[r2SCAN+rVV10] O2 adsorbed on fluorinated bixbyite Y2O3(111), with 9.3 F per nm², coverage 0.52 per nm², intact (remark: one of several forms of this termination): shortest O_ads–Y_surf bond distance = 2.78 Å, largest O-O bond length change upon adsorption = 0.000 Å